DFT results

At the PBEsol level, interstitial fluorine in an a-HfO2 stack contacted on both sides by TiN(001) electrodes (1.7 angstrom from the electrode's outer atomic plane at interface no. 1, 8.6×10¹³ per square centimetre) (remark: one site in one model; includes a wider rearrangement of the stack; not checked against measurements) shows an E_f at the electrode's EF (F2 molecule reference) of -3.91 eV.